We ran HSE06 on Mn$_2$RuSc$_2$Sn (No. 12) and found that its net magnetization is 1.28 μ_B/atom.